DFT results

PBEsol+DMFT predicts that PtCo2Nb in P4/mmm (on the lattice of VCo2Pt) has a largest long-lived d-shell local moment in the paramagnetic state of 0.258 μ_B, a largest instantaneous d-shell magnetic moment of 1.715 μ_B and a quasiparticle mass renormalisation of 1.492.